Computed values

## Li3CoF5 (No. 4)
r2SCAN+U results
incompressibility: 71 GPa
shear elastic modulus: 39 GPa
Young's modulus E: 99 GPa

## InI (Cmcm)
r2SCAN+rVV10 results
incompressibility: 19 GPa
shear elastic modulus: 11 GPa
Young's modulus E: 27 GPa

## BaRe2O8 (I-4)
r²SCAN results
incompressibility: 24 GPa
shear elastic modulus: 11 GPa
Young's modulus E: 29 GPa

## TiS3 (No. 11)
r2SCAN+rVV10 results
incompressibility: 44 GPa
shear elastic modulus: 27 GPa
Young's modulus E: 68 GPa